Calculated properties

Q: What does LAK on r²SCAN geometries give for an In atom (bonded to 5 O; 3.92 Å from the defect) at an O vacancy holding two H (charge +2; as one H on metal and a hydroxyl; the missing O was bonded to 2 In and 1 Ga; nearest metals Ga at 1.7 Å, In at 2.0 Å, In at 2.4 Å, Ga at 3.3 Å and Zn at 3.8 Å) in low-density a-InGaZnO4 (ρ = 4.75 g/cm³) (remark: such values missed their lab check, which had only other elements; a learned potential made the glass)?
A: The ¹¹⁵In C_Q is 304 MHz.

Task: estimate the LAK on r²SCAN geometries result for an In atom (bonded to 5 O; 2.12 Å from the defect) at an O vacancy (charge +2; the missing O was bonded to 4 In; nearest metals In at 1.7 Å, In at 2.1 Å, In at 2.3 Å, In at 2.5 Å and Zn at 3.2 Å) in amorphous InGaZnO_x (In/Ga/Zn molar ratio 5/1/6) (remark: such values missed their lab check, which had only other elements; a learned potential made the glass; includes a lasting rearrangement of the glass).
Answer: ¹¹⁵In C_Q 188 MHz

Q: What does HSE06 on r²SCAN geometries give for an In atom (bonded to 5 O; to 6 O without the defect; 2.49 Å from the defect) at an O vacancy holding two H (charge 0; as two H on metals; the missing O was bonded to 3 In and 1 Zn; nearest metals Zn at 2.1 Å, In at 2.2 Å, In at 2.3 Å, In at 2.5 Å and Zn at 3.1 Å) in amorphous InGaZnO_x (In/Ga/Zn molar ratio 4/2/3) (remark: such values missed their lab check, which had only other elements; a learned potential made the glass)?
A: The ¹¹⁵In C_Q is 367 MHz.

Q: What does r2SCAN give for an In atom (bonded to 6 O; 3.36 Å from the defect) at interstitial H (charge -1; as H on metal; nearest metals Ga at 1.6 Å, In at 2.5 Å, Zn at 3.3 Å, Zn at 3.3 Å and In at 3.3 Å) in amorphous In-Ga-Zn oxide (In:Ga:Zn = 2:2:1) (remark: such values missed their lab check, which had only other elements; a learned potential made the glass; usually not the lowest form at this charge; the sign means little, as η is near 1)?
A: The ¹¹⁵In C_Q is -264 MHz and the quadrupolar asymmetry parameter η_Q is 0.97.

Q: What does r2SCAN give for an In atom (bonded to 5 O and 1 H; to 6 O without the defect; 1.84 Å from the defect) at an O vacancy holding two H (charge 0; as two H on metals; the missing O was bonded to 2 In and 2 Zn; nearest metals Zn at 1.9 Å, Zn at 2.3 Å, In at 2.4 Å, In at 2.6 Å and Zn at 2.7 Å) in amorphous indium zinc oxide with an atomic In:Zn ratio of 1:3 (remark: such values missed their lab check, which had only other elements; a learned potential made the glass; includes a lasting rearrangement of the glass)?
A: The ¹¹⁵In C_Q is 126 MHz and the quadrupolar asymmetry parameter η_Q is 0.37.

Q: What does HSE06 on r²SCAN geometries give for an In atom (bonded to 4 O; to 6 O without the defect; 3.09 Å from the defect) at an O vacancy holding two H (charge 0; as two H on metals; the missing O was bonded to 4 In; nearest metals In at 1.8 Å, In at 2.4 Å, In at 2.5 Å, In at 3.1 Å and In at 3.7 Å) in glassy In2O3 (remark: such values missed their lab check, which had only other elements; a learned potential made the glass)?
A: The ¹¹⁵In C_Q is 238 MHz.

Q: What does r2SCAN give for an In atom (bonded to 5 O and 1 H; to 6 O without the defect; 2.29 Å from the defect) at an O vacancy holding one H (charge +1; as H on metal; the missing O was bonded to 3 In and 1 Ga; nearest metals Ga at 2.0 Å, In at 2.3 Å, In at 2.4 Å, In at 2.5 Å and In at 2.9 Å) in amorphous InGaZnO_x (In/Ga/Zn molar ratio 3/1/1) (remark: such values missed their lab check, which had only other elements; a learned potential made the glass)?
A: The ¹¹⁵In C_Q is -233 MHz and the quadrupolar asymmetry parameter η_Q is 0.33.

Q: What does r²SCAN with semicore states give for an In atom (bonded to 6 O at 2.11 to 2.45 Å) in amorphous InGaZnO_x (In/Ga/Zn molar ratio 4/1/1) (pristine structure from quench run 3) (remark: such values missed their lab check, which had only other elements; a learned potential made the glass)?
A: The ¹¹⁵In C_Q is 303 MHz.

Task: estimate the r2SCAN result for an In atom (bonded to 5 O; 3.41 Å from the defect) at an O vacancy (charge 0; the missing O was bonded to 4 In; nearest metals In at 1.9 Å, In at 2.1 Å, In at 2.3 Å, In at 2.3 Å and In at 3.4 Å) in amorphous InGaZnO_x (In/Ga/Zn molar ratio 10/1/1) (remark: such values missed their lab check, which had only other elements; a learned potential made the glass; the sign means little, as η is near 1).
Answer: ¹¹⁵In C_Q 168 MHz and quadrupolar asymmetry parameter η_Q 0.96

Q: What does r²SCAN with semicore states give for an In atom (bonded to 6 O at 2.13 to 2.24 Å) in amorphous In-Ga oxide (In:Ga = 1:1) (defect-free, quenched sample 1) (remark: such values missed their lab check, which had only other elements; a learned potential made the glass)?
A: The ¹¹⁵In C_Q is -67 MHz.

Task: estimate the HSE06 on r²SCAN geometries result for an In atom (bonded to 5 O; 3.73 Å from the defect) at an O vacancy holding one H (charge +1; as H on metal; the missing O was bonded to 3 In and 1 Ga; nearest metals In at 2.0 Å, In at 2.2 Å, In at 2.3 Å, Ga at 2.9 Å and In at 3.7 Å) in amorphous indium gallium oxide with an atomic In:Ga ratio of 3:1 (remark: such values missed their lab check, which had only other elements; a learned potential made the glass).
Answer: ¹¹⁵In C_Q 340 MHz

Q: What does LAK on r²SCAN geometries give for an In atom (bonded to 5 O; 3.49 Å from the defect) at an O vacancy holding one H (charge -1; as H on metal; the missing O was bonded to 1 In, 2 Ga and 1 Zn; nearest metals Zn at 1.8 Å, In at 2.2 Å, Ga at 2.4 Å, Ga at 3.1 Å and Zn at 3.4 Å) in amorphous InGaZnO_x (In/Ga/Zn molar ratio 1/2/1) (remark: such values missed their lab check, which had only other elements; a learned potential made the glass; it may ionize in a larger cell; metals trap two of the electrons, and in HSE06 such forms are almost never as stable as charge +1)?
A: The ¹¹⁵In C_Q is -270 MHz.